DFT results

We ran r2SCAN on the (100) face of Ge4HfTi (Amm2) and found that its work function is 4.5 eV.
We ran r2SCAN on the (10-1) surface of Zr4Ru2In5 (P2/m) and found that its work function is 4.5 eV.
When the (401) face of AsTl (C2/m) is calculated with RPBE, the work function is 3.3 eV.
When the (100) surface of Ti2Te (Pnma) is calculated with PBEsol, the work function is 4.0 eV.
We ran r2SCAN on the (10-11) face of AlFe2 (P-3m1) and found that its work function is 4.0 eV.
When the (101) face of Bi3Ni (Pnma) (spin-paired calculation) is calculated with r2SCAN+rVV10, the work function is 3.8 eV.
When the (103) surface of LaCo2Ga5 (Immm) is calculated with r2SCAN, the work function is 4.2 eV.
When the (001) face of Mg2RuSc2 (I4/mmm) is calculated with r2SCAN, the work function is 3.2 eV.
When the (061) face of AgLaSi2 (Cmcm) is calculated with r2SCAN, the work function is 3.8 eV.
When the (110) surface of Yb3PbO (Pm-3m) is calculated with r2SCAN, the work function is 3.5 eV.
We ran r2SCAN on the (021) face of AlLa2Pd2 (C2/c) and found that its work function is 3.2 eV.
When the (013) face of Au2Bi2Cs (P21/m) is calculated with r2SCAN+rVV10, the work function is 3.5 eV.